DFT results

crystal, symmetry, functional, result
Li3In(BO3)2, P21/c, r2SCAN, effective mass mn* for electrons 29° away from [101] 0.54 m₀; effective mass mn* for electrons 15° away from [10−1] 0.67 m₀; effective electron mass in the b direction 0.70 m₀
TeO2, C2, r2SCAN, me* at 9° from the ab-plane normal 0.36 m₀; electron m* at 9° relative to the a axis 2.8 m₀; effective electron mass in the b direction 2.9 m₀
hexagonal KLiSO4, -, r2SCAN, effective mass of electrons in the (001) plane 0.60 m₀; effective electron mass in the c direction 0.65 m₀
K2PtBr6, C2/m, r²SCAN+rVV10, electron effective mass in a direction tilted 4 degrees from the c axis 0.66 m₀; electron mass transverse to that direction 0.57 m₀
ordered Cs0.5Li0.5HgCl3, R-3, r²SCAN+rVV10, effective mass of electrons in the (001) plane 0.56 m₀; effective electron mass in the c direction 1.1 m₀
K7SrLu2B15O30, R32, r2SCAN, effective mass of electrons in the (001) plane 0.64 m₀; effective electron mass in the c direction 0.62 m₀
Mg2Sc3CrS8, R-3m, r2SCAN, effective mass of electrons in the (001) plane 1.5 m₀; effective electron mass in the c direction 1.6 m₀
SnP7, P21/c, r2SCAN, electron m* at 8° relative to the a axis 0.56 m₀; effective electron mass in the b direction 0.66 m₀; me* at 8° from the ab-plane normal 1.4 m₀